According to PBEsol, cubic Fe1 H6 Mg2 (#225) has an energy of formation of -0.4 eV/atom. Experimentally, Fe1 H6 Mg2 (Fm-3m) has a formation enthalpy of -232.2 kJ/mol.